First-principles data

According to r²SCAN + spin-orbit coupling, rhombohedral ordered Hf0.75Zr0.25S2 (R-3m) (remark: The undoped crystal's own electrons and holes change the coefficient by 10 μV/K or more up to 10¹⁸ per cm³ at 900 K, and the second set's often at heavier doping and lower temperature too. Those values hang on the gap, and on giving electrons and holes the same relaxation time. r2SCAN usually makes a gap too narrow. HSE06 gives these bands a gap of 1.69 eV) has a ratio of electrical conductivity to relaxation time at 600 K without doping of 0.00013 ×10¹⁸ per Ω m s and a ratio of electrical conductivity to relaxation time at 900 K without doping of 0.011 ×10¹⁸ per Ω m s.
At the r²SCAN + spin-orbit coupling level, tetragonal Sr2Ca2Bi2Se (I4/mmm) (remark: The undoped crystal's own electrons and holes change the coefficient by 10 μV/K or more up to 10¹⁸ per cm³ at 900 K, and the second set's often at heavier doping and lower temperature too. Those values hang on the gap, and on giving electrons and holes the same relaxation time. r2SCAN usually makes a gap too narrow. HSE06 gives these bands a gap of 0.48 eV) shows a ratio of electrical conductivity to relaxation time at 300 K without doping of 9.9e-06 ×10¹⁸ per Ω m s, a ratio of electrical conductivity to relaxation time at 600 K without doping of 0.0086 ×10¹⁸ per Ω m s and a ratio of electrical conductivity to relaxation time at 900 K without doping of 0.11 ×10¹⁸ per Ω m s.